Simulation summary

ordered In0.5Al1.5NAs (P3m1, #156), +3.6% shear deformation between [1-100] and [11-20] by SOGGA → electronic density of states near the Fermi level (within about 0.2 eV) 0.097 states/eV per atom, elastic strain energy 2.469 meV/atom, τ_shear 1.166 GPa
Nb2Cu (P4/nmm) by HSE06 → electronic density of states near the Fermi level (within about 0.2 eV) 0.569 states/eV per atom